WC run on HfPt3S3Se2Te3, nanosheet (remark: doubtful: it includes the strain energy of another functional's geometry) finished: energy of mixing from HfPt3S3Se5 and HfPt3S3Te5 as such sheets = -4.268 meV/atom
PBEsol run on HfPt3S3Se3Te2, nanosheet finished: energy of mixing from HfPt3S3Se5 and HfPt3S3Te5 as such sheets = 5.494 meV/atom